Simulation summary

Calculations on a monoclinic YOF(211) slab in C2/c with DFT (r2SCAN) yield a surface energy of 1.08 J/m2.
With DFT (r2SCAN), we obtain for an orthorhombic LiMnIr$_6$(101) slab in Pmmm a surface energy of 2.09 J/m2.
With DFT (r2SCAN), we obtain for a tetragonal Zn$_2$BeS$_3$(100) slab in P$\bar{4}$m2 a surface energy of 0.56 J/m2.
With r²SCAN+rVV10, we obtain for a cubic IrTe$_3$(100) slab in Im$\bar{3}$ a surface energy of 0.18 J/m2.
Calculations on a tetragonal MgIn$_2$I$_4$(100) slab in P4$_2$/mbc with DFT (r2SCAN) yield a surface energy of 0.05 J/m2.
Calculations on an orthorhombic LaWB$_4$(211) slab in Pbam with DFT (PBEsol) yield a surface energy of 2.42 J/m2.
Calculations on a pyrite-type ZnSe$_2$(511) slab with r²SCAN+rVV10 (remark: may be polar) yield a surface energy of 0.52 J/m2.
Calculations on the (010) surface of CsRb2Hf3Ge3TaO16 in Cm with DFT (r2SCAN) yield a surface energy of 1.18 J/m2.
With DFT (r2SCAN), we obtain for a NiAs-type AuSn(20$\bar{2}$1) slab a surface energy of 0.66 J/m2.
Calculations on an orthorhombic Tc$_5$Si$_3$(001) slab in Pbam with DFT (r2SCAN) yield a surface energy of 1.91 J/m2.
Calculations on a rhombohedral Ba$_3$Bi$_3$TaO$_{12}$(12$\bar{3}$2) slab in R$\bar{3}$m with DFT (r2SCAN) yield a surface energy of 0.71 J/m2.
With DFT (r2SCAN), we obtain for the (001) surface of In4B9Se9 in P-1 a surface energy of 0.09 J/m2.